First-principles data

hybrid DFT (HSE06) gives triclinic ordered Zn0.5Cd1.5GaNO2 [P1] an enthalpy of mixing ΔH_mix from the Cmc21 end members Zn2GaNO2 and Cd2GaNO2 of 8.922 meV per atom.